Calculations on one adsorbed Sb atom on an Mo(100) substrate with RPBE (remark: not checked against measurements) yield a ΔE_ads from the free atom (negative = exothermic) of -4.660 eV.
With ωB97M-V with measured sublimation enthalpies, we obtain for the reaction Cu(dmap)2(g) + 2 [Al(CH3)2Cl]2(g) → Cu(s) + 2 Al(dmap)(CH3)2(g) + 2 Al(CH3)Cl2(g) + 2 CH3(g) (dmap: 1-dimethylamino-2-propoxide) (remark: this method missed its lab check) an enthalpy of reaction at 298 K of 1.70 eV.